InGaZnO4 in the amorphous state, O atom (bonded to 1 In and 2 Ga; 2.61 Å from the defect) at interstitial H (charge -1; as a hydroxyl; nearest metals Ga at 2.3 Å, In at 2.4 Å, Ga at 2.4 Å, Ga at 2.6 Å and In at 3.0 Å)
functional: LAK on r2SCAN geometries
remark: such values missed their lab check; a learned potential made the glass; metals trap two of the electrons, and in HSE06 such forms are almost never as stable as charge +1; includes a lasting rearrangement of the glass
¹⁷O quadrupolar coupling constant C_Q: 4.36 MHz